Computed values

## rhombohedral NiBa$_3$O$_4$ in R$\bar{3}$c
r2SCAN+rVV10 results
largest single-site spin moment (m$_{max}$): 1.374 Bohr magnetons

## CaNi4O8 in R-3m, +1.5% biaxial strain in the (0001) plane
mBEEF results
largest single-site spin moment (m$_{max}$): 1.638 Bohr magnetons

## tetragonal RuLiBr$_4$ in I$\bar{4}$
HSE06 results
remark: doubtful: a missing or small moment may come from starting with too little spin, or none
largest single-site spin moment (m$_{max}$): 0.767 Bohr magnetons

## orthorhombic VClBr$_3$ in Pmn2$_1$, at 3 GPa
sX-LDA results
largest single-site spin moment (m$_{max}$): 1.368 Bohr magnetons